We ran DFT (r2SCAN) on Sr2HfZrO6 in P21/c and found that its static ε$_r$ is 32.
When La3InO6 in P21/c is calculated with DFT (r2SCAN), the static ε$_r$ is 41.
In experiments on Ca(Er0.5Ta0.5)O3 (alloy, perovskite, P21/c), the static permittivity is 26 (ceramic, microwave frequency). When Ca$_2$ErTaO$_6$ in No. 7 is calculated with hybrid DFT (HSE06), the static ε$_r$ is 22.